Calculated properties

1. hexagonal Si2Y: PBEsol crystallographic density D_x 4.316 g/cm³, avg. NN distance r_NN 2.584 Å, cell parameter a 4.072 Å, length of lattice vector c 3.887 Å, average distance from the Y site to its 6 nearest neighbors 3.050 Å [experiment: density 4.265 g/cm³ (hexagonal, X-ray), a = 3.85, c = 4.14 Å (AlB2 type)]
2. LiAgGa2Te4 [I-4], +2.4% uniaxial strain along [110]: r2SCAN softest optical mode frequency at q = 0 (negative if unstable) 38.27 cm^-1